[r²SCAN + T-matrix and Boltzmann transport] beta-gallium oxide, point defect Rh_Ga, oct. Ga site, uncharged, defect conc. 1E20/cm³ (remark: this method missed its lab check): mode-averaged phonon-defect scattering rate at 1.5 THz with only the interatomic force constants (IFCs) perturbed = 0.38 ns⁻¹, mode-averaged phonon-defect scattering rate at 2 THz with only the interatomic force constants (IFCs) perturbed = 1.3 ns⁻¹, mode-averaged phonon-defect scattering rate at 3 THz with only the interatomic force constants (IFCs) perturbed = 5.3 ns⁻¹, mode-averaged phonon-defect scattering rate at 4 THz with only the interatomic force constants (IFCs) perturbed = 22 ns⁻¹, mode-averaged phonon-defect scattering rate at 6 THz with only the interatomic force constants (IFCs) perturbed = 43 ns⁻¹
[PBEsol (partly with r²SCAN force constants) + T-matrix and Boltzmann transport] alpha-alumina, point defect Co_i, defect conc. 1E20/cm3, q = +1, 2 unpaired e⁻, excl. free-carrier scattering (remark: the same calculation in r2SCAN missed its lab check on dopants that give free carriers; the defect's scattering is probably a little low; leaves out scattering by the defect's spin or reorientation): mode-averaged phonon-defect scattering rate at 2 THz with only the interatomic force constants (IFCs) perturbed = 0.86 ns⁻¹, mode-averaged phonon-defect scattering rate at 3 THz with only the interatomic force constants (IFCs) perturbed = 4.8 ns⁻¹, mode-averaged phonon-defect scattering rate at 4 THz with only the interatomic force constants (IFCs) perturbed = 17 ns⁻¹, mode-averaged phonon-defect scattering rate at 6 THz with only the interatomic force constants (IFCs) perturbed = 79 ns⁻¹, mode-averaged phonon-defect scattering rate at 8 THz with only the interatomic force constants (IFCs) perturbed = 140 ns⁻¹, mode-averaged phonon-defect scattering rate at 12 THz with only the interatomic force constants (IFCs) perturbed = 160 ns⁻¹
[r²SCAN + T-matrix and Boltzmann transport] zinc-blende GeSi, point defect Ir_Ge, ordered cell, neutral defect with 1 unpaired spin, defect density 1e20 cm⁻³ (remark: this method missed its lab check; leaves out scattering by the defect's spin or reorientation; the real, disordered material conducts heat much less well): mode-averaged phonon-defect scattering rate at 0.5 THz with only the interatomic force constants (IFCs) perturbed = 0.11 ns⁻¹, mode-averaged phonon-defect scattering rate at 1 THz with only the interatomic force constants (IFCs) perturbed = 2.4 ns⁻¹, mode-averaged phonon-defect scattering rate at 1.5 THz with only the interatomic force constants (IFCs) perturbed = 28 ns⁻¹, mode-averaged phonon-defect scattering rate at 2 THz with only the interatomic force constants (IFCs) perturbed = 200 ns⁻¹, mode-averaged phonon-defect scattering rate at 3 THz with only the interatomic force constants (IFCs) perturbed = 56 ns⁻¹, mode-averaged phonon-defect scattering rate at 4 THz with only the interatomic force constants (IFCs) perturbed = 53 ns⁻¹
[r²SCAN + T-matrix and Boltzmann transport] indium gallium zinc oxide (ZnInGaO4) in R3m, point defect Nb_In, ordered host, 1×10²⁰ defects per cm³ in charge state +2, excluding free-carrier scattering (remark: this method missed its lab check on dopants that give free carriers; the defect's scattering is probably a little low; the change in the bonds probably reaches beyond the atoms calculated; the real, disordered material conducts heat much less well): mode-averaged phonon-defect scattering rate at 1 THz with only the interatomic force constants (IFCs) perturbed = 0.37 ns⁻¹, mode-averaged phonon-defect scattering rate at 1.5 THz with only the interatomic force constants (IFCs) perturbed = 2.9 ns⁻¹, mode-averaged phonon-defect scattering rate at 2 THz with only the interatomic force constants (IFCs) perturbed = 52 ns⁻¹
[PBEsol (partly with r²SCAN force constants) + T-matrix and Boltzmann transport] 4H-SiC in P63mc, Cl on C's site, 4H polytype, hexagonal (h) C site, neutral, 1 unpaired electron, 1e20 defects/cm³ (remark: the same calculation in r2SCAN missed its lab check; leaves out scattering by the defect's spin or reorientation; from a small supercell, whose images affect the defect strongly): mode-averaged phonon-defect scattering rate at 2 THz with only the interatomic force constants (IFCs) perturbed = 0.24 ns⁻¹, mode-averaged phonon-defect scattering rate at 3 THz with only the interatomic force constants (IFCs) perturbed = 1.6 ns⁻¹, mode-averaged phonon-defect scattering rate at 4 THz with only the interatomic force constants (IFCs) perturbed = 7.7 ns⁻¹, mode-averaged phonon-defect scattering rate at 6 THz with only the interatomic force constants (IFCs) perturbed = 130 ns⁻¹, mode-averaged phonon-defect scattering rate at 8 THz with only the interatomic force constants (IFCs) perturbed = 140 ns⁻¹, mode-averaged phonon-defect scattering rate at 12 THz with only the interatomic force constants (IFCs) perturbed = 120 ns⁻¹
[r²SCAN + T-matrix and Boltzmann transport] zinc-blende gallium arsenide in F-43m, point defect Cl_i, charge state +1, free-carrier scattering neglected, defect concentration 1 × 10²⁰ cm⁻³ (remark: this method missed its lab check on dopants that give free carriers; the defect's scattering is probably a little low; rough, as an atom is too loosely held to be harmonic): mode-averaged phonon-defect scattering rate at 0.5 THz with only the interatomic force constants (IFCs) perturbed = 0.025 ns⁻¹, mode-averaged phonon-defect scattering rate at 1 THz with only the interatomic force constants (IFCs) perturbed = 0.70 ns⁻¹, mode-averaged phonon-defect scattering rate at 1.5 THz with only the interatomic force constants (IFCs) perturbed = 31 ns⁻¹, mode-averaged phonon-defect scattering rate at 2 THz with only the interatomic force constants (IFCs) perturbed = 67 ns⁻¹, mode-averaged phonon-defect scattering rate at 3 THz with only the interatomic force constants (IFCs) perturbed = 52 ns⁻¹, mode-averaged phonon-defect scattering rate at 4 THz with only the interatomic force constants (IFCs) perturbed = 15 ns⁻¹
[PBEsol (partly with r²SCAN force constants) + T-matrix and Boltzmann transport] C in Fd-3m, Re on C's site, charge +1, 2 unpaired electrons, no free-carrier scattering, 1e20 defects/cm³ (remark: the same calculation in r2SCAN missed its lab check on dopants that give free carriers; leaves out scattering by the defect's spin or reorientation; from a small supercell, whose images affect the defect strongly): mode-averaged phonon-defect scattering rate at 4 THz with only the interatomic force constants (IFCs) perturbed = 0.70 ns⁻¹, mode-averaged phonon-defect scattering rate at 6 THz with only the interatomic force constants (IFCs) perturbed = 4.0 ns⁻¹, mode-averaged phonon-defect scattering rate at 8 THz with only the interatomic force constants (IFCs) perturbed = 16 ns⁻¹, mode-averaged phonon-defect scattering rate at 12 THz with only the interatomic force constants (IFCs) perturbed = 300 ns⁻¹, mode-averaged phonon-defect scattering rate at 16 THz with only the interatomic force constants (IFCs) perturbed = 200 ns⁻¹, mode-averaged phonon-defect scattering rate at 24 THz with only the interatomic force constants (IFCs) perturbed = 110 ns⁻¹
[PBEsol (partly with r²SCAN force constants) + T-matrix and Boltzmann transport] rutile SnO2 in P42/mnm, interstitial Ni, charge +2, 2 unpaired electrons, no free-carrier scattering, 1e20 defects/cm³ (remark: the same calculation in r2SCAN missed its lab check on dopants that give free carriers; the defect's scattering is probably a little low; leaves out scattering by the defect's spin or reorientation): mode-averaged phonon-defect scattering rate at 1.5 THz with only the interatomic force constants (IFCs) perturbed = 2.0 ns⁻¹, mode-averaged phonon-defect scattering rate at 2 THz with only the interatomic force constants (IFCs) perturbed = 8.7 ns⁻¹, mode-averaged phonon-defect scattering rate at 3 THz with only the interatomic force constants (IFCs) perturbed = 52 ns⁻¹, mode-averaged phonon-defect scattering rate at 4 THz with only the interatomic force constants (IFCs) perturbed = 62 ns⁻¹, mode-averaged phonon-defect scattering rate at 6 THz with only the interatomic force constants (IFCs) perturbed = 93 ns⁻¹, mode-averaged phonon-defect scattering rate at 8 THz with only the interatomic force constants (IFCs) perturbed = 150 ns⁻¹
[PBEsol (partly with r²SCAN force constants) + T-matrix and Boltzmann transport] monoclinic HfO2 in P21/c, B on Hf's site, charge +3, B relaxed off the site, like an interstitial beside a vacancy, no free-carrier scattering, 1e20 defects/cm³ (remark: the same calculation in r2SCAN missed its lab check on dopants that give free carriers; the defect's scattering is probably a little low; the host's anharmonic force constants fit less well than usual): mode-averaged phonon-defect scattering rate at 1.5 THz with only the interatomic force constants (IFCs) perturbed = 17 ns⁻¹, mode-averaged phonon-defect scattering rate at 2 THz with only the interatomic force constants (IFCs) perturbed = 65 ns⁻¹, mode-averaged phonon-defect scattering rate at 3 THz with only the interatomic force constants (IFCs) perturbed = 140 ns⁻¹, mode-averaged phonon-defect scattering rate at 4 THz with only the interatomic force constants (IFCs) perturbed = 130 ns⁻¹, mode-averaged phonon-defect scattering rate at 6 THz with only the interatomic force constants (IFCs) perturbed = 140 ns⁻¹, mode-averaged phonon-defect scattering rate at 8 THz with only the interatomic force constants (IFCs) perturbed = 170 ns⁻¹
[PBEsol (partly with r²SCAN force constants) + T-matrix and Boltzmann transport] c-silicon, point defect Mn_Si, defect conc. 1E20/cm3, q = +1, 2 unpaired e⁻, excl. free-carrier scattering (remark: the same calculation in r2SCAN missed its lab check on dopants that give free carriers; leaves out scattering by the defect's spin or reorientation; from a small supercell, whose images affect the defect strongly; sensitive to a small gap between the defect's levels): mode-averaged phonon-defect scattering rate at 1 THz with only the interatomic force constants (IFCs) perturbed = 0.34 ns⁻¹, mode-averaged phonon-defect scattering rate at 1.5 THz with only the interatomic force constants (IFCs) perturbed = 1.9 ns⁻¹, mode-averaged phonon-defect scattering rate at 2 THz with only the interatomic force constants (IFCs) perturbed = 7.4 ns⁻¹, mode-averaged phonon-defect scattering rate at 3 THz with only the interatomic force constants (IFCs) perturbed = 180 ns⁻¹, mode-averaged phonon-defect scattering rate at 4 THz with only the interatomic force constants (IFCs) perturbed = 110 ns⁻¹, mode-averaged phonon-defect scattering rate at 6 THz with only the interatomic force constants (IFCs) perturbed = 100 ns⁻¹
[r²SCAN + T-matrix and Boltzmann transport] zinc-blende ZnTe, point defect Fe_Zn, charge state 0, 4 unpaired spins, defect concentration 1e20 cm⁻³ (remark: this method missed its lab check; leaves out scattering by the defect's spin or reorientation): mode-averaged phonon-defect scattering rate at 0.5 THz with only the interatomic force constants (IFCs) perturbed = 0.024 ns⁻¹, mode-averaged phonon-defect scattering rate at 1 THz with only the interatomic force constants (IFCs) perturbed = 0.56 ns⁻¹, mode-averaged phonon-defect scattering rate at 1.5 THz with only the interatomic force constants (IFCs) perturbed = 5.2 ns⁻¹, mode-averaged phonon-defect scattering rate at 2 THz with only the interatomic force constants (IFCs) perturbed = 6.1 ns⁻¹
[PBEsol (partly with r²SCAN force constants) + T-matrix and Boltzmann transport] 2H-aluminum nitride, point defect Co_Al, charge state +2, free-carrier scattering neglected, defect concentration 1 × 10²⁰ cm⁻³ (remark: the same calculation in r2SCAN missed its lab check on dopants that give free carriers; the defect's scattering is probably a little low; from a small supercell, whose images affect the defect strongly): mode-averaged phonon-defect scattering rate at 2 THz with only the interatomic force constants (IFCs) perturbed = 0.18 ns⁻¹, mode-averaged phonon-defect scattering rate at 3 THz with only the interatomic force constants (IFCs) perturbed = 0.94 ns⁻¹, mode-averaged phonon-defect scattering rate at 4 THz with only the interatomic force constants (IFCs) perturbed = 3.1 ns⁻¹, mode-averaged phonon-defect scattering rate at 6 THz with only the interatomic force constants (IFCs) perturbed = 22 ns⁻¹, mode-averaged phonon-defect scattering rate at 8 THz with only the interatomic force constants (IFCs) perturbed = 69 ns⁻¹, mode-averaged phonon-defect scattering rate at 12 THz with only the interatomic force constants (IFCs) perturbed = 120 ns⁻¹
[r²SCAN + T-matrix and Boltzmann transport] diamond-cubic Ge in Fd-3m, Ir on Ge's site, charge -1, no free-carrier scattering, 1e20 defects/cm³ (remark: this method missed its lab check on dopants that give free carriers; rough, as its electronic state depends on the k-points): mode-averaged phonon-defect scattering rate at 0.5 THz with only the interatomic force constants (IFCs) perturbed = 1.9 ns⁻¹, mode-averaged phonon-defect scattering rate at 1 THz with only the interatomic force constants (IFCs) perturbed = 530 ns⁻¹, mode-averaged phonon-defect scattering rate at 1.5 THz with only the interatomic force constants (IFCs) perturbed = 40 ns⁻¹, mode-averaged phonon-defect scattering rate at 2 THz with only the interatomic force constants (IFCs) perturbed = 44 ns⁻¹, mode-averaged phonon-defect scattering rate at 3 THz with only the interatomic force constants (IFCs) perturbed = 60 ns⁻¹, mode-averaged phonon-defect scattering rate at 4 THz with only the interatomic force constants (IFCs) perturbed = 13 ns⁻¹
[HSE06 (partly with r²SCAN force constants) + T-matrix and Boltzmann transport] periclase (magnesium oxide), point defect Re_Mg, charge state -1, free-carrier scattering neglected, defect concentration 1 × 10²⁰ cm⁻³ (remark: the same calculation in r2SCAN missed its lab check on dopants that give free carriers; the defect's scattering is probably a little low): mode-averaged phonon-defect scattering rate at 2 THz with only the interatomic force constants (IFCs) perturbed = 0.85 ns⁻¹, mode-averaged phonon-defect scattering rate at 3 THz with only the interatomic force constants (IFCs) perturbed = 4.9 ns⁻¹, mode-averaged phonon-defect scattering rate at 4 THz with only the interatomic force constants (IFCs) perturbed = 18 ns⁻¹, mode-averaged phonon-defect scattering rate at 6 THz with only the interatomic force constants (IFCs) perturbed = 110 ns⁻¹, mode-averaged phonon-defect scattering rate at 8 THz with only the interatomic force constants (IFCs) perturbed = 110 ns⁻¹, mode-averaged phonon-defect scattering rate at 12 THz with only the interatomic force constants (IFCs) perturbed = 150 ns⁻¹